Computed values

Task: estimate the HSE06 + SOC result for the In$_{0.875}$Al$_{0.125}$P/In$_{0.6875}$Al$_{0.25}$Ga$_{0.0625}$As interface, pseudomorphic on InP(001).
Answer: electron barrier from In$_{0.875}$Al$_{0.125}$P into In$_{0.6875}$Al$_{0.25}$Ga$_{0.0625}$As -0.289 eV, hole barrier from In$_{0.875}$Al$_{0.125}$P into In$_{0.6875}$Al$_{0.25}$Ga$_{0.0625}$As -0.373 eV, calculated E$_{g}$(In$_{0.875}$Al$_{0.125}$P) 1.573 eV and calculated E$_{g}$(In$_{0.6875}$Al$_{0.25}$Ga$_{0.0625}$As) 0.911 eV

Task: estimate the a dielectric-dependent hybrid + SOC result for β-Al0.5Ga1.5O3/β-AlIn0.5Ga0.5O3 on β-Al0.5Ga1.5O3(001).
Answer: electron barrier from β-Al$_{0.5}$Ga$_{1.5}$O$_{3}$ into β-AlIn$_{0.5}$Ga$_{0.5}$O$_{3}$ -0.280 eV, calculated E$_{g}$(β-Al$_{0.5}$Ga$_{1.5}$O$_{3}$) 5.547 eV and calculated E$_{g}$(β-AlIn$_{0.5}$Ga$_{0.5}$O$_{3}$) 5.142 eV

Q: What does HSE06 + SOC give for the CdS$_{0.4375}$Te$_{0.5625}$/Cd$_{0.4375}$Mg$_{0.5625}$Te interface, pseudomorphic on Cd$_{0.4375}$Mg$_{0.5625}$Te(001)?
A: The electron barrier from CdS$_{0.4375}$Te$_{0.5625}$ into Cd$_{0.4375}$Mg$_{0.5625}$Te is 0.841 eV, the hole barrier from CdS$_{0.4375}$Te$_{0.5625}$ into Cd$_{0.4375}$Mg$_{0.5625}$Te is 0.184 eV, the calculated E$_{g}$(CdS$_{0.4375}$Te$_{0.5625}$) is 1.152 eV and the calculated E$_{g}$(Cd$_{0.4375}$Mg$_{0.5625}$Te) is 2.177 eV.

Q: What does HSE06 + SOC give for the Ge$_{0.90625}$Sn$_{0.09375}$/Si$_{0.5}$Ge$_{0.375}$Sn$_{0.125}$ interface, pseudomorphic on Ge(001)?
A: The electron barrier from Ge$_{0.90625}$Sn$_{0.09375}$ into Si$_{0.5}$Ge$_{0.375}$Sn$_{0.125}$ is -0.100 eV, the hole barrier from Ge$_{0.90625}$Sn$_{0.09375}$ into Si$_{0.5}$Ge$_{0.375}$Sn$_{0.125}$ is 0.454 eV, the calculated E$_{g}$(Ge$_{0.90625}$Sn$_{0.09375}$) is 0.459 eV and the calculated E$_{g}$(Si$_{0.5}$Ge$_{0.375}$Sn$_{0.125}$) is 0.813 eV.

Task: estimate the HSE06 + SOC result for InP/In0.8125Al0.1875As0.25P0.75 on InP(001).
Answer: electron barrier from InP into In$_{0.8125}$Al$_{0.1875}$As$_{0.25}$P$_{0.75}$ 0.130 eV, hole barrier from InP into In$_{0.8125}$Al$_{0.1875}$As$_{0.25}$P$_{0.75}$ -0.050 eV, calculated E$_{g}$(InP) 1.384 eV and calculated E$_{g}$(In$_{0.8125}$Al$_{0.1875}$As$_{0.25}$P$_{0.75}$) 1.464 eV

Q: What does HSE06 + SOC give for AlAs0.0625P0.9375/In0.0625Ga0.9375As on In0.1875Al0.8125P(001)?
A: The electron barrier from AlAs$_{0.0625}$P$_{0.9375}$ into In$_{0.0625}$Ga$_{0.9375}$As is 0.338 eV, the hole barrier from AlAs$_{0.0625}$P$_{0.9375}$ into In$_{0.0625}$Ga$_{0.9375}$As is -1.142 eV, the calculated E$_{g}$(AlAs$_{0.0625}$P$_{0.9375}$) is 2.079 eV and the calculated E$_{g}$(In$_{0.0625}$Ga$_{0.9375}$As) is 1.274 eV.

Q: What does HSE06 + SOC give for the In$_{0.1875}$Ga$_{0.8125}$As/InP interface, pseudomorphic on InP(001)?
A: The electron barrier from In$_{0.1875}$Ga$_{0.8125}$As into InP is 0.219 eV, the hole barrier from In$_{0.1875}$Ga$_{0.8125}$As into InP is 0.539 eV, the calculated E$_{g}$(In$_{0.1875}$Ga$_{0.8125}$As) is 0.626 eV and the calculated E$_{g}$(InP) is 1.384 eV.

Task: estimate the HSE06 + SOC result for Al0.1875Ga0.8125As0.5625Sb0.4375/In0.6875Al0.3125As0.625P0.375 on In0.5Al0.5As(110).
Answer: electron barrier from Al$_{0.1875}$Ga$_{0.8125}$As$_{0.5625}$Sb$_{0.4375}$ into In$_{0.6875}$Al$_{0.3125}$As$_{0.625}$P$_{0.375}$ -0.158 eV, hole barrier from Al$_{0.1875}$Ga$_{0.8125}$As$_{0.5625}$Sb$_{0.4375}$ into In$_{0.6875}$Al$_{0.3125}$As$_{0.625}$P$_{0.375}$ 0.591 eV, calculated E$_{g}$(Al$_{0.1875}$Ga$_{0.8125}$As$_{0.5625}$Sb$_{0.4375}$) 0.932 eV and calculated E$_{g}$(In$_{0.6875}$Al$_{0.3125}$As$_{0.625}$P$_{0.375}$) 1.365 eV

Q: What does a dielectric-dependent hybrid + SOC give for K0.5Ag0.5Ta0.5Nb0.5O3/CaZrO3 on CaZrO3(001) (remark: this method failed a lab check: barrier for electrons)?
A: The electron barrier from K$_{0.5}$Ag$_{0.5}$Ta$_{0.5}$Nb$_{0.5}$O$_{3}$ into CaZrO$_{3}$ is 2.364 eV.

Q: What does HSE06 + SOC give for InAs0.4375P0.5625/In0.6875Ga0.3125As on InP(001)?
A: The electron barrier from InAs$_{0.4375}$P$_{0.5625}$ into In$_{0.6875}$Ga$_{0.3125}$As is -0.207 eV, the hole barrier from InAs$_{0.4375}$P$_{0.5625}$ into In$_{0.6875}$Ga$_{0.3125}$As is -0.212 eV, the calculated E$_{g}$(InAs$_{0.4375}$P$_{0.5625}$) is 0.896 eV and the calculated E$_{g}$(In$_{0.6875}$Ga$_{0.3125}$As) is 0.477 eV.

Q: What does a dielectric-dependent hybrid + SOC give for the β-Al$_{0.25}$In$_{0.25}$Ga$_{1.5}$O$_{3}$/β-Al$_{0.5}$In$_{0.25}$Ga$_{1.25}$O$_{3}$ interface, pseudomorphic on β-Al$_{0.5}$In$_{0.25}$Ga$_{1.25}$O$_{3}$($\bar{2}$01)?
A: The electron barrier from β-Al$_{0.25}$In$_{0.25}$Ga$_{1.5}$O$_{3}$ into β-Al$_{0.5}$In$_{0.25}$Ga$_{1.25}$O$_{3}$ is 0.170 eV, the calculated E$_{g}$(β-Al$_{0.25}$In$_{0.25}$Ga$_{1.5}$O$_{3}$) is 5.004 eV and the calculated E$_{g}$(β-Al$_{0.5}$In$_{0.25}$Ga$_{1.25}$O$_{3}$) is 5.127 eV.

Q: What does HSE06 + SOC give for the InAs/In$_{0.3125}$Al$_{0.125}$Ga$_{0.5625}$As$_{0.5}$Sb$_{0.5}$ interface, pseudomorphic on InAs$_{0.625}$P$_{0.375}$(001)?
A: The electron barrier from InAs into In$_{0.3125}$Al$_{0.125}$Ga$_{0.5625}$As$_{0.5}$Sb$_{0.5}$ is 0.563 eV, the hole barrier from InAs into In$_{0.3125}$Al$_{0.125}$Ga$_{0.5625}$As$_{0.5}$Sb$_{0.5}$ is -0.282 eV, the calculated E$_{g}$(InAs) is 0.312 eV and the calculated E$_{g}$(In$_{0.3125}$Al$_{0.125}$Ga$_{0.5625}$As$_{0.5}$Sb$_{0.5}$) is 0.593 eV.

Q: What does HSE06 + SOC give for the In$_{0.6875}$Ga$_{0.3125}$As/In$_{0.625}$Al$_{0.375}$As interface, pseudomorphic on InP(001)?
A: The electron barrier from In$_{0.6875}$Ga$_{0.3125}$As into In$_{0.625}$Al$_{0.375}$As is 0.461 eV, the hole barrier from In$_{0.6875}$Ga$_{0.3125}$As into In$_{0.625}$Al$_{0.375}$As is 0.210 eV, the calculated E$_{g}$(In$_{0.6875}$Ga$_{0.3125}$As) is 0.477 eV and the calculated E$_{g}$(In$_{0.625}$Al$_{0.375}$As) is 1.149 eV.

Q: What does HSE06 + SOC give for the In$_{0.5}$Al$_{0.5}$As$_{0.625}$P$_{0.375}$/In$_{0.875}$Ga$_{0.125}$As$_{0.3125}$P$_{0.6875}$ interface, pseudomorphic on InP(110)?
A: The electron barrier from In$_{0.5}$Al$_{0.5}$As$_{0.625}$P$_{0.375}$ into In$_{0.875}$Ga$_{0.125}$As$_{0.3125}$P$_{0.6875}$ is -0.441 eV, the hole barrier from In$_{0.5}$Al$_{0.5}$As$_{0.625}$P$_{0.375}$ into In$_{0.875}$Ga$_{0.125}$As$_{0.3125}$P$_{0.6875}$ is -0.086 eV, the calculated E$_{g}$(In$_{0.5}$Al$_{0.5}$As$_{0.625}$P$_{0.375}$) is 1.596 eV and the calculated E$_{g}$(In$_{0.875}$Ga$_{0.125}$As$_{0.3125}$P$_{0.6875}$) is 1.068 eV.

Q: What does HSE06 + SOC give for the Zn$_{0.5}$Cd$_{0.5}$Te/CdSe interface, pseudomorphic on Zn$_{0.5}$Cd$_{0.5}$Te(001)?
A: The electron barrier from Zn$_{0.5}$Cd$_{0.5}$Te into CdSe is -0.915 eV, the hole barrier from Zn$_{0.5}$Cd$_{0.5}$Te into CdSe is 0.608 eV, the calculated E$_{g}$(Zn$_{0.5}$Cd$_{0.5}$Te) is 1.555 eV and the calculated E$_{g}$(CdSe) is 1.248 eV.

Q: What does HSE06 + SOC give for the AlAs$_{0.75}$Sb$_{0.25}$/GaAs$_{0.875}$Sb$_{0.125}$ interface, pseudomorphic on GaAs(001)?
A: The electron barrier from AlAs$_{0.75}$Sb$_{0.25}$ into GaAs$_{0.875}$Sb$_{0.125}$ is -0.045 eV, the hole barrier from AlAs$_{0.75}$Sb$_{0.25}$ into GaAs$_{0.875}$Sb$_{0.125}$ is -0.304 eV, the calculated E$_{g}$(AlAs$_{0.75}$Sb$_{0.25}$) is 1.406 eV and the calculated E$_{g}$(GaAs$_{0.875}$Sb$_{0.125}$) is 1.057 eV.